Simulation summary

At the HSE06 on r²SCAN geometries level, an In atom (neighbours O at 2.06, 2.11, 2.16, 2.19 and 2.23 Å; nearest metal In at 3.22 Å; 4.35 Å from the defect) at an O vacancy (charge +1; the missing O was bonded to 3 In and 1 Ga; nearest metals In at 2.1 Å, In at 2.3 Å, Ga at 2.7 Å, In at 2.8 Å and In at 3.6 Å) in amorphous InGaZnO4 cooled from the melt at 270 K/ps (remark: not checked against measurements; a learned potential made the glass; it may ionize in a larger cell; this method's Ga and In couplings were 30 to 70% too small in two measured radicals; the isotropic part lacks core polarization; this form is never the stable one in HSE06) shows an isotropic ¹¹⁵In HFCC of 150 MHz, a smallest-magnitude eigenvalue of the In-115 hyperfine matrix of 148 MHz, an intermediate-magnitude principal value of the ¹¹⁵In hyperfine tensor of 148 MHz and a largest-magnitude eigenvalue of the In-115 hyperfine matrix of 153 MHz.
At the HSE06 ΔSCF on r²SCAN+rVV10 geometries level, an O atom (bonded to H and C, and to Si of the surface) of intact adsorbed MeOH on dehydrated amorphous SiO2 surface exposing strained silicon atoms and bearing 1.4 free OH groups per square nanometer (adsorbed at an areal density of 0.69/nm²) (remark: not checked against measurements; one small patch, and a learned potential made the glass; the surface is metastable, as it has a lower form) shows an O 1s core-level shift (CLS) with respect to O bonded to H and C in gas-phase MeOH of 2.44 eV.